diamond-cubic germanium, S at a substitutional site neighboring Ga at a substitutional site, at the measured lattice, charge +1 by DFT-r2SCAN => average Bader charge of 3 Ge atoms 3.1 Å from the defect center (lower-valued of 2 types at that distance) -0.10 e, mean Bader charge on the 3 Ge atoms in the higher-valued of 2 groups at 3.1 Å from the defect centre 0.23 e, avg. Bader charge (4 Ge sites, 4.2 Å from defect center) 0.00 e, avg. Bader charge (3 Ge sites, 5.0 Å from defect center) 0.00 e, avg. Bader charge (3 Ge sites, 5.1 Å from defect center) 0.00 e